DFT results

Crystal; Symmetry; Theory; Result
ordered Al0.5Ga0.5Te0.5Se0.5; P3m1; PBE+D3(BJ); "density 4.612 g/cc; mean distance to the closest neighbouring atom 2.527 Å; lattice constant a 3.916 Å; lattice constant c 16.44 Å; average distance from Ga to its 4 nearest neighbors 2.558 Å; average distance from Al to its 4 nearest neighbors 2.544 Å"
Al2GaAs3; Imm2; r²SCAN; "density 4.221 g/cc; mean distance to the closest neighbouring atom 2.456 Å; average distance from Al to its 4 nearest neighbors 2.457 Å"